Calculated properties

compound  symmetry  case  functional  remark  result
monolayer ZrSSe on monolayer HfSe2, Se-Zr-S from the bottom, in AbC BcA stacking  -  stacking listed bottom to top, anions in uppercase, layers strained to a common in-plane lattice constant  HSE06-D3(BJ) on r2SCAN+rVV10 geometries  not checked against measurements  electrostatic potential of the top vacuum region relative to the bottom one 53.0 mV
wurtzite aluminum nitride  P6_3mc  B at the Al position adjacent to Y at the Al position, charge +1, spin 1/2, about Cs symmetry, nucleus: N with 3 Al at 1.91 to 1.94 Å and 1 Y at 2.96 Å, with the most spin  PBEsol on HSE06 geometries  -  ¹⁴N isotropic hyperfine coupling constant 18.0 MHz; ¹⁴N dipolar HFCC A_dip (A∥ = A_iso + 2A_dip) 30.5 MHz; ¹⁴N nuclear quadrupole coupling constant 4.59 MHz; N↑ − N↓ in the atom's Voronoi cell 0.677 electrons
N vacancy plus H close to the interface between Al2SiO5 and the (0001) face of GaN  -  depth 1.5 Å in the GaN, Ga-polar (0001) face against Al2SiO5, interface 1  r2SCAN  one site in one model; the defect moves or rebonds away from this site; includes a wider rearrangement of the stack; the passivant doesn't stay bonded at the defect; its depth differs with its charge; not checked against measurements  Eb (>0 bound) vs. interstitial H at 5.1 Å in GaN, EF = E_VBM(GaN) 0.47 eV; energy to release H into an interstitial site 5.1 Å into GaN, Fermi level mid-gap in GaN 0.47 eV
4H-SiC (space group P6₃mc) with 1.56% of the Si atoms replaced by S (7.6×10²⁰ cm⁻³)  -  ordered neutral dopant array, h-type site with 4 carbon neighbours, undoped r2SCAN cell, mirror (m) site symmetry, no spin-orbit coupling  r2SCAN  not checked against measurements; another form is close in energy, and other methods may prefer it  CB velocity ratio (doped/undoped, corrected for zone folding, at the EF expected for 1 e⁻ per dopant) 1.03; unfolded conduction-band spectral weight at the Fermi level expected for one electron per dopant 77 %; site-projected CB weight on S (at the filling level for 1 electron/dopant) 2.9 %; pre-doping CB weight on the replaced atom at EF for 1 e⁻ per dopant 1.2 %
rock-salt MgO with 2 B for Mg and 1 Mg vacancy in 16 formula units  -  lowest arrangement found, stress-free, space group Fmm2  PBEsol  not checked against measurements  frequency of the lowest optical mode at Γ in the 31-atom cell without LO-TO splitting 172 cm-1; frequency of the hardest optical Γ mode in the 31-atom cell with no LO-TO correction 1253 cm-1
Ti interstitial in a-Si3N4  -  charge state q = 0, arithmetic mean over cells  HSE06 on r2SCAN geometries  not checked against measurements; a learned potential made the glass; the guest binds to a flaw of the glass in some cells; a lower path may be missing; charge or spin leaves the guest in some cells  Em (10 Å, from lowest-energy site) 4.12 eV
single Cl-for-O substitution in an amorphous oxide with cation composition In:Ga:Zn = 4:2:3  -  O site, d(In–O) = 2.10, 2.11, 2.18 Å in the defect-free cell  HSE06  a learned potential made the glass; not checked against measurements; one site in one model; may include the glass's own relaxation; includes a lasting rearrangement of the glass  (+1/-1) transition level below the conduction band -0.94 eV
first transition state for Mo–O bond cleavage in MoO2(OH)-OMoO2OH (MoO3 cluster model) by H3PO4 in water  -  1 further explicit water, etchant at 1 mol/L, a path on which the metal first binds the new group; at this point: Mo-O forms  B3LYP-D4/C-PCM  -  Mo–O(leaving group) distance 1.885 Å; magnitude of the imaginary vibrational frequency 89 cm-1; forming Mo–O bond distance 2.970 Å; ∠(incoming group···central atom–leaving group) 74 deg
SiH3CH3* scission to SiH2CH3* + H* over Ni-terminated δ-phase Ni2Si (100) (lattice axes b < a < c) carrying 7.6 preadsorbed CH3 per nm²  -  slab cell with a surface area of 1.05 nm²  harmonic transition-state theory on RPBE//rev-vdW-DF2  the layer rearranges into a higher form than its reference, and a lower one may exist; the search may have missed a lower arrangement of the layer; getting through the layer probably has a higher barrier  decadic logarithm of the reactive sticking coefficient at 300 °C in the absence of blocking by the layer -19.6
SiH3SiHSiH3–H bond-breaking step Si3H8* → SiH3SiHSiH3* + H* on Si-terminated Mo3Si(110) with 3.0 CO nm⁻² preadsorbed  -  slab cell with a surface area of 1.35 nm²  rev-vdW-DF2  not checked against measurements; it may split as it lands; an adsorbate has partly split  ΔrE for separately adsorbed species -0.21 eV
Ge(111), with one H on each top Ge atom  -  band of the bend of GeH bonded to three Ge (10 modes per cell) at the reacting site before the step Ge-H* + Hf(NMe2)4 → Ge-Hf(NMe2)3* + HNMe2, 1.2 nm² cell  r2SCAN+rVV10  -  ν̃_harm of the band's lowest-wavenumber component 562 cm-1; harmonic wave number of the uppermost mode in the band 576 cm-1
BN  F-43m  Si on B's site next to interstitial H, charge +1, spin 1/2, about C3v symmetry, nucleus: Si with 1 H at 1.63 Å and 4 N at 1.70 Å, part of the defect, 1.63 Å from the atom with the most spin  HSE06  this charge is never the stable one; the isotropic part lacks core polarization  smallest-magnitude principal value of the ²⁹Si hyperfine tensor 3.30 MHz; ²⁹Si A-tensor principal component of second-largest magnitude 28.0 MHz; ²⁹Si principal hyperfine coupling constant of largest magnitude 28.0 MHz
α-AlF3(01-12) at its fivefold site  -  ligand transfer F* + BCl3 → Cl* + BFCl2, which hands Cl to a top Al atom (originally bonded to 5 F; already with 2 Cl in place of as many F), 1.92 nm² cell  r2SCAN+rVV10  not checked against measurements; other bonds change too; the ligand ends on another atom  E_rxn, isolated reactants to isolated products -0.35 eV
monoclinic ZrO2  P21/c  Nb on Zr's site next to Si on Zr's site, charge -1, spin 1, about C1 symmetry, nucleus: Nb with 7 O at 2.15 to 2.30 Å, part of the defect and with the most spin  HSE06  transition-metal guests' couplings missed their lab check; the orbital term is left out, and may be large  axial part (A∥ − A_iso)/2 of the niobium-93 hyperfine tensor 27.3 MHz
adsorbate-free Au(111) surface  -  ordered monolayer of the amine C4H11N (R-NH2 → RNH2*, R = butyl), 2-molecule cell, 3.92 molecules/nm²  BEEF-vdW on rev-vdW-DF2 geometries  this kind of calculation missed its lab check; such changes were mostly too negative; without the herringbone reconstruction; not every molecule is bonded to the surface  ΔΦ -1.75 eV
the reaction HCOOH* → HCO* + OH* on Ru(10-15) precovered with 1.8 PhEt per nm²  -  1.69 nm² cell, PhEt: ethylbenzene  harmonic transition-state theory on optB88-vdW//rev-vdW-DF2  the same calculation in rev-vdW-DF2 missed its lab check on clean surfaces' barriers; an adsorbed state may be short-lived  log10 k_fwd (s⁻¹) at 200 °C 10.3; log10 k_fwd (s⁻¹) at 300 °C 10.7; log10 k_fwd (s⁻¹) at 400 °C 10.9
protolytic elimination of HF from RuO(NH2)2F2 + NH3 to form RuO(NH2)3F in the gas phase  -  -  transition-state theory with Eckart tunneling on PBE0-D3(BJ)//ωB97X-D3(BJ) (ωB97X-V for some structures)  the same calculation in ωB97M-V missed its lab check on rates  log₁₀ of the rate coefficient in cm³ molecule⁻¹ s⁻¹ at 100 °C in the high-pressure limit -17.5; log₁₀ of the rate coefficient in cm³ molecule⁻¹ s⁻¹ at 200 °C in the high-pressure limit -16.7; log₁₀ of the rate coefficient in cm³ molecule⁻¹ s⁻¹ at 300 °C in the high-pressure limit -16.2; log₁₀ of the rate coefficient in cm³ molecule⁻¹ s⁻¹ at 400 °C in the high-pressure limit -15.8
wurtzite gallium(III) nitride  -  Li at the Ga position adjacent to Sc at the Ga position, charge 0, spin 1, about Cs symmetry, nucleus: N with 3 Ga at 1.94 to 1.96 Å and 1 Li at 2.22 Å, with the most spin, mean of 2 alike  PBEsol on HSE06 geometries  -  ¹⁴N isotropic hyperfine coupling constant 6.86 MHz; ¹⁴N dipolar HFCC A_dip (A∥ = A_iso + 2A_dip) 10.6 MHz; ¹⁴N nuclear quadrupole coupling constant 1.48 MHz; N↑ − N↓ in the atom's Voronoi cell 0.481 electrons
cyclo[CCH(O)CH2CH2CCHCH2CH2](ads) on Rh(100)  -  -  rev-vdW-DF2  some starts fell apart, so it may be short-lived  smallest bond length between O of the adsorbate and Rh of the surface 2.06 Å; smallest bond length between C of the adsorbate and Rh of the surface 2.03 Å; length of the O–C bond in the adsorbed state 1.43 Å; max. C-C bond length (adsorbate) 1.56 Å
N2H4(ads) → NH2NH(ads) + H(ads) on Mo(110) at a CH2CHCHCH2 precoverage of 1.8 nm⁻²  -  slab cell with a surface area of 1.12 nm²  optB88-vdW//rev-vdW-DF2  the same calculation in rev-vdW-DF2 missed its lab check on clean surfaces' barriers; the layer has a lower arrangement that the search missed  forward barrier Ea,fwd, referenced to the adsorbed reactant 0.52 eV; transition-state energy relative to the separately adsorbed products 1.85 eV; ΔΔE_TS (covered − clean, each vs. gas phase) 0.23 eV
fluorinated (-111) surface of monoclinic HfO2 with 18.3 F atoms per nm²  -  O atom (bonded to H and O) of intact adsorbed H2O2, adsorbate coverage of 0.76 per nm²  r2SCAN on r2SCAN+rVV10 geometries  the surface is metastable, as it has a lower form; a bond of the surface opens  O Bader charge (ground state) -0.59 e
cubic indium(III) arsenide  F-43m  Br at the As position, +2 charge state, 1 × 10²⁰ defects per cm³, at 300 K within the relaxation time approximation, excluding scattering by free carriers  r2SCAN + T-matrix and Boltzmann transport  this method missed its lab check on dopants that give free carriers; the defect's scattering is probably a little low; the host's gap nearly or wholly closes in this functional  phonon frequency at 50% cumulative lattice thermal conductivity 0.85 THz; phonon mean free path ℓ at which the normalised accumulated κ is 50% 390 nm
near-interface V_O in a Hf0.5Zr0.5O2/SiO2/Si(001) heterostructure  -  3.6 Å into the amorphous Hf0.5Zr0.5O2 from interface 2, the first interface of SiO2 with Hf0.5Zr0.5O2, at a site bonded to 1 Hf + 3 Zr  HSE06  one site in one model  spin-only total magnetic moment of the supercell, charge state 0 0.00 μ_B; smallest Zr-Hf spacing across the vacancy for defect charge 0 3.11 Å
C dangling bond with three Si neighbors and an added F atom near the 4H-SiC(11-20)/SiO2 interface  -  4H-SiC side, 0.9 Å from interface no. 2  r2SCAN  one site in one model; the site was built around H, so may be tight; a lower structure may be missing; the passivant doesn't stay bonded at the defect; the defect moves or rebonds away from this site; its depth differs with its charge; not checked against measurements  passivation energy (negative if exothermic) relative to molecular F2, for EF at the 4H-SiC mid-gap -2.43 eV; passivation energy using HF, liberating 1/2 H2, negative when exothermic, with EF at gap centre of 4H-SiC 0.39 eV